First-principles data

Crystal	Case	Theory	Remark	Vacuum level (VL) offset of the +P face with respect to the −P face [eV]
Pca2_1 Hf$_{0.5}$Zr$_{0.5}$O$_{2}$ (001) slab in vacuum (8 cation layers)	polar axis c, Hf and Zr in alternate planes, 1×2 cell, with 1 × (O²⁻ added on the positive face and O²⁻ taken off on the negative face) per 53 Å² cell	r²SCAN on r²SCAN+rVV10 geometries	not checked against measurements	-0.49
a free-standing (001) film of 6 cation layers cut from polar orthorhombic (Pca21) ZrO2	polar axis c, 1×2 cell, with 3 × (F⁻ added on the positive face and O replaced by F on the negative face) per 53 Å² cell	r²SCAN on r²SCAN+rVV10 geometries	not checked against measurements; it may have no barrier to the lower form; only metastable	-0.31
Pca2_1 HfO$_{2}$ (111) slab in vacuum (5 cation layers)	polar axis c, 1×2 cell, with 3 × (OH⁻ added on the positive face and H⁺ added on the negative face) per 90 Å² cell	PBEsol on r²SCAN+rVV10 geometries	not checked against measurements; sensitive to the arrangement of H	0.91
a free-standing (0001) film of 7 cation layers cut from wurtzite (P63mc) ZnO	2×2 cell, with 2 × (OH⁻ added on the positive face and H⁺ added on the negative face) per 36 Å² cell	r²SCAN+rVV10	not checked against measurements; sensitive to the arrangement of H	-0.42